{"formula": "Ge₄PbSi₂Sn", "sg": "Fmm2", "xc": "LDA", "remark": "doubtful: it includes the strain energy of another functional's geometry", "energy of mixing ΔE_mix (reference states: SnSiGe₂ and PbSiGe₂, both in space group Pmm2) [meV per atom]": 1.092}